GGA-PBE gives Fe$_{6}$Ge$_{2}$P (space group P$\bar{6}$2m) a largest atomic moment of 2.28 μB, a magnetisation of 1.24 T, a size of the spin polarisation at Fermi level of 81 % and a lead of parallel spins over the best other order of 87 meV per magnetic atom.

r²SCAN predicts that Mg2SiS4 (space group Pna21) has a density of 2.13 g/cm³, an energy above competing phases of 88 meV/atom and a cohesive energy of 4.08 eV/atom.

GGA-PBE gives CeTa2B3 (space group Cmcm) a net magnetic moment of 0.1 μB/atom.

r²SCAN gives ZrCoAl5 (space group P4/mmm) a bulk modulus of 121 GPa.

r2SCAN+U predicts that Mn$_{2}$VF$_{6}$ (space group P4$_{2}$/mnm) has a density of 3.91 g/cm³ and an energy above competing phases of 2 meV/atom.

GGA-PBE gives AgGa$_{3}$SiSe$_{2}$ (space group R3m) a net magnetic moment of 0.0 μB/atom.

When Sm2S3 (Pnma) is measured, the band gap is 1.71 eV (orthorhombic). GGA-PBE gives alpha-Sm2S3 (space group Pnma) (remark: 4f levels left out) a calculated band gap of 0.8 eV.

r2SCAN+U+rVV10 gives MgV(OH)6 (space group R3) a density of 2.79 g/cm³ and an energy above competing phases of 38 meV/atom.

Measurements on Cd (P63/mmc) find a cohesive energy of 111.8 kJ/mol. Measurements on Cd (hcp, P63/mmc) find a density of 8.642 g/cm³ (298 K, X-ray). r²SCAN gives Cd (space group P$\bar{3}$m1) a density of 8.42 g/cm³, a cohesive energy of 1.06 eV/atom and a states at Fermi level of 0.314 per eV per atom.

GGA-PBE gives LiPbBO$_{3}$ (space group P3) a formation energy of -1.9 eV/atom.

mBJ predicts that Hf$_{2}$Br$_{6}$Cl (space group C2) has a calculated excess of the least direct gap over the band gap in mBJ of 0.05 eV.

GGA-PBE predicts that CaPt$_{8}$Be$_{4}$ (space group I4/mmm) has a formation energy of -0.5 eV/atom.